Calculated properties

r2SCAN+D3(BJ)-ATM run on YInOSe2 in P4/nmm finished: formation energy per atom = -2.04 eV per atom